When Cu4ZrSnSe6 (Cm) is calculated with MACE-MPA-0 (machine-learned potential), the lowest zone-center optical phonon frequency (negative if imaginary) is 34.21 cm⁻¹. We ran DFT-LDA on the La-Y-Bi compound LaYBi₂ (P4/mmm) and found that its lowest zone-center optical phonon frequency (negative if imaginary) is 47.53 cm⁻¹. When the Ag-Cu compound Ag₇Cu (C2/m) is calculated with SevenNet-0 (machine-learned potential), the lowest zone-center optical phonon frequency (negative if imaginary) is 45.80 cm⁻¹. When NbS₂ (niobium sulfide) (I4₁/a) is calculated with GGA-PBEsol, the lowest zone-center optical phonon frequency (negative if imaginary) is 48.33 cm⁻¹. When C6H8N2 (P21/c) (at 1.5 GPa) is calculated with r²SCAN+D3(BJ), the lowest zone-center optical phonon frequency (negative if imaginary) is 77.88 cm⁻¹. When Sr2Cu2CdGe3 (Amm2) is calculated with GGA-PBEsol, the lowest zone-center optical phonon frequency (negative if imaginary) is 35.60 cm⁻¹. We ran GGA-PBEsol on Mn5FeCo4 (P4/mmm) and found that its lowest zone-center optical phonon frequency (negative if imaginary) is 98.21 cm⁻¹. When ordered Rb₀.₅K₂.₅P (P3m1) is calculated with r²SCAN, the lowest zone-center optical phonon frequency (negative if imaginary) is 51.37 cm⁻¹. When C₂H₆N₁₀S₂ (P1̄) is calculated with PET-OMat-S+D3(BJ) (machine-learned potential), the lowest zone-center optical phonon frequency (negative if imaginary) is 96.39 cm⁻¹. We ran GGA-PBEsol on Cu₄Si (copper silicide) (I4/m) and found that its lowest zone-center optical phonon frequency (negative if imaginary) is 132.2 cm⁻¹. When Ga6O (R-3m) is calculated with GGA-PBEsol, the lowest zone-center optical phonon frequency (negative if imaginary) is 47.86 cm⁻¹. When Pd₈Si₂Bi (C2/m) is calculated with SevenNet-0 (machine-learned potential) (remark: doubtful: it relaxed to a cell whose proportions differ from the given one's by over 8%), the lowest zone-center optical phonon frequency (negative if imaginary) is 52.75 cm⁻¹.